Simulation summary

Q: What does r2SCAN + transition-state theory with r2SCAN vibrations give for a Ti self-interstitial (Ti_{i}) in TiSi2 (titanium disilicide) (space group No. 63) (remark: this method missed its lab check on diffusion in compounds; its lowest form is Ti on Si's site plus Si interstitial; a lower path may exist; uses lower magnetic states in which it wasn't relaxed)?
A: The lg D of the migrating defect in the [001] direction (c axis), D in cm² s⁻¹, 300 °C is -13.0.

Task: estimate the RPBE + transition-state theory with r2SCAN vibrations result for the silicon vacancy on the Pd/Si-terminated (11-21) face of Pd2Si in the Fe2P structure (lowest-energy surface reconstruction found within the (1×1) cell) (remark: the same calculation in r2SCAN missed its lab check on pure metals' adatoms; the vibrations may not be converged with the k-points; a lower path may exist; may depend on the cell's size; the crystal distorts easily, so it may depend on the cell; may be far off, as the crystal is nearly unstable; an unusually large prefactor, for which the harmonic approximation is untested).
Answer: log10 of the defect diffusion coefficient along [11-2] in cm²/s at 300 °C -17.4, lg(δD) for surface mass transport parallel to [11-2], δD in cm³/s, T = 100 °C, stoichiometric crystal -43.7, lg(δD) for surface mass transport parallel to [11-2], δD in cm³/s, T = 300 °C, stoichiometric crystal -31.0 and lg(δD) for surface mass transport parallel to [11-2], δD in cm³/s, T = 400 °C, stoichiometric crystal -27.4